r2SCAN+rVV10 gives As2CrNiSe6 (C2, No. 5) a density of electronic states g(E) within roughly 0.2 eV on either side of the Fermi level of 0.277 states/eV per atom, a spin polarization around the Fermi energy of -10.48 % and a largest atomic spin magnetic moment of 2.794 Bohr magnetons.